{"compound": "O1 Se3 Te1", "space_group": "P1, triclinic", "method": "HSE06 with spin-orbit coupling", "spin splitting at the conduction edge in HSE06 [meV]": 104, "linear coefficient of the conduction edge's spin splitting in HSE06 [eV Å]": 0.75, "share of Rashba's pattern in the conduction edge's spins in HSE06 [%]": 68, "share of the conduction edge's spins on one axis in HSE06 [%]": 83, "overall share of the conduction edge's spins on one axis in HSE06 [%]": 79, "valley splitting of the valence edge in HSE06 [meV]": 0.000}
{"compound": "SnGe7Te8", "space_group": "R3m", "method": "HSE06 with spin-orbit coupling", "spin splitting at the conduction edge in HSE06 [meV]": 1, "linear coefficient of the conduction edge's spin splitting in HSE06 [eV Å]": 0.12, "share of Rashba's pattern in the conduction edge's spins in HSE06 [%]": 100, "share of the conduction edge's spins on one axis in HSE06 [%]": 50, "overall share of the conduction edge's spins on one axis in HSE06 [%]": 50, "valley splitting of the valence edge in HSE06 [meV]": 0.000}